* ecandrewsite (ZnTiO$_3$), +3% biaxial strain parallel to (0001): GGA-PBEsol volume 10.6 Å³/atom
* S2 Se4 Ti1 Zr2 in P3m1, external pressure of 0.5 GPa: r2SCAN+rVV10 shear modulus (Hill average) 26.84 GPa, Young's modulus (Hill average) 65.85 GPa, elastic constant C11 128.4 GPa, elastic constant C12 28.77 GPa, elastic constant C13 12.35 GPa
* Ba3 Hf1 O9 Ti2 in Amm2, -2.25% biaxial strain parallel to (010): HSE computed smallest direct gap 4.129 eV
* Cs1 Na1 Se1 Te1 in P3m1: HSE computed smallest direct gap 1.429 eV
* Cd1 Pb3 S4 in Imma: GGA-PBEsol volume 24.4 Å³/atom
* La1 O3 Y1 in R$\bar{3}$, R$\bar{3}$ ordering, 50% unlike pairs: HSE volume 16.0 Å³/atom
* Ba1 Pt2 Si2 Sr1 in P$\bar{6}$m2: PET-OMAD-S (machine-learned potential) lowest optical phonon at the zone centre (negative if imaginary) 15.19 cm⁻¹
* Cu1 O3 Ti1 in P$\bar{1}$: r²SCAN mean electron effective mass 2.35 m_e
* HfMnCoPt in Pmmm: r²SCAN (remark: doubtful: it relaxed to a cell whose proportions differ from the given one's by over 8%) formation energy -0.61 eV/atom
* Ca6 Sr1 in R$\bar{3}$: GGA-PBEsol volume 41.7 Å³/atom
* Ge5Si3C6 in Cm, +1% biaxial strain in the (001) plane: GFN1-xTB (tight binding) computed band gap 0.00 eV
* As1 Sb2 Se1 Y4 in P2/m: r²SCAN mean distance from the Sb site to its 6 nearest neighbours 3.051 Å
* CrB-type YGe: HSE density of states within about 0.2 eV of the Fermi level 0.389 states/eV per atom, mean Fermi velocity 5.788 10⁵ m/s, shear modulus (Hill average) 60.78 GPa, Young's modulus (Hill average) 147.0 GPa, Poisson's ratio (Hill average) 0.209, longitudinal speed of sound in a polycrystal 5.283 km/s
* As1 Nb1 Ti1 in P4/nmm: AM05 computed band gap 0.00 eV
* Bi1 O6 Pb3 in R$\bar{3}$: SevenNet-l3i5 (machine-learned potential) shear modulus (Hill average) 36.75 GPa, Young's modulus (Hill average) 95.64 GPa, elastic constant C11 149.3 GPa, elastic constant C12 76.38 GPa, elastic constant C13 49.07 GPa, elastic constant C33 99.81 GPa
* Hg5 S2 Te4 Zn1 in P3m1, at the lattice parameters of CdHg$_5$S$_2$Te$_4$: GGA-PBEsol mean distance to the nearest neighbour 2.680 Å, mean distance from the Zn site to its 4 nearest neighbours 2.689 Å
* As1 C2 Ga1 Mn4 in P$\bar{6}$m2: r²SCAN volume 11.5 Å³/atom
* C$_{18}$H$_{12}$Br$_4$ in P$\bar{1}$: vdW-DF3-opt2 computed smallest direct gap 1.488 eV
* W3Pb in Pm-3n, +1.5% biaxial strain in the (111) plane: r²SCAN reflectance at 589 nm 54.95 %, refractive index at 589 nm 4.577, refractive index at 193 nm 1.908, extinction coefficient at 193 nm 2.337
* Ti4InCN2 in P-6m2: r²SCAN density of states within about 0.2 eV of the Fermi level 0.440 states/eV per atom
* Hg4SSe2Te in P4mm: PET-MAD-S 1.6 (machine-learned potential) (remark: without LO-TO splitting) highest zone-center phonon frequency 203 cm-1
* Hf1 Pt2 Se6 in C2/m: OFR2 mean electron effective mass 0.62 m_e
* Pd4In3Sn3 in P2/c: N12 density of states within about 0.4 eV of the Fermi level 0.391 states/eV per atom
* RhCu7 in Fm-3m, -2% biaxial strain in the (001) plane: HSE volume 12.1 Å³/atom